amorphous In-Zn-O with In:Zn = 2:1, In atom (bonded to 6 O; 3.80 Å from the defect) at an O vacancy holding one H (charge +1; as H on metal; the missing O was bonded to 3 In; nearest metals In at 2.0 Å, In at 2.1 Å, In at 2.8 Å, In at 3.3 Å and In at 3.7 Å)
functional: DFT-r2SCAN
remark: such values missed their lab check, which had only other elements; a learned potential made the glass
quadrupole coupling C_Q of ¹¹⁵In: -291 MHz
field-gradient asymmetry η: 0.51

amorphous In-Zn-O with In:Zn = 1:3, In atom (with a share of the trapped electrons; neighbours O at 2.12, 2.24, 2.31, 2.33 and 2.33 Å; nearest metal Zn at 2.84 Å; 2.01 Å from the defect) at an O vacancy (charge 0; the missing O was bonded to 3 In and 1 Zn; nearest metals In at 2.0 Å, In at 2.0 Å, In at 2.7 Å, Zn at 2.7 Å and Zn at 2.9 Å)
functional: HSE06 on r2SCAN geometries
remark: such values missed their lab check, which had only other elements; a learned potential made the glass; it may ionize in a larger cell
quadrupole coupling C_Q of ¹¹⁵In: -180 MHz
field-gradient asymmetry η: 0.53

non-crystalline In2O3, In atom (bonded to 5 O and 1 H; to 6 O without the defect; 2.06 Å from the defect) at an O vacancy holding one H (charge +1; as H on metal; the missing O was bonded to 4 In; nearest metals In at 1.9 Å, In at 2.2 Å, In at 2.3 Å, In at 2.5 Å and In at 3.7 Å)
functional: HSE06 on r2SCAN geometries
remark: such values missed their lab check, which had only other elements; a learned potential made the glass
quadrupole coupling C_Q of ¹¹⁵In: 361 MHz

amorphous In-Ga-O with In:Ga = 3:1, In atom (with a share of the trapped electrons; neighbours O at 2.13, 2.21, 2.29 and 2.49 Å; nearest metal In at 2.88 Å; 2.21 Å from the defect) at an O vacancy (charge 0; the missing O was bonded to 3 In and 1 Ga; nearest metals In at 1.9 Å, In at 2.2 Å, In at 2.5 Å, Ga at 3.1 Å and Ga at 3.5 Å)
functional: DFT-r2SCAN
remark: such values missed their lab check, which had only other elements; a learned potential made the glass; it may ionize in a larger cell; includes a lasting rearrangement of the glass
quadrupole coupling C_Q of ¹¹⁵In: -260 MHz
field-gradient asymmetry η: 0.07